Simulation summary

Nb2O2F3 in C2/c, S substituting for O, 1 in 8 | MACE-MPA-0 (machine-learned potential) | substitutional energy: 3.31 eV
CrMo₂NbN₄ in P3m1, #156, point defect F(N) (next to 6 Mo), 1 in 16 | HSE (remark: doubtful: the cells may differ in a second way, such as a distortion that only some of them made, so their differences needn't come from the stated change) | substitutional energy: 1.10 eV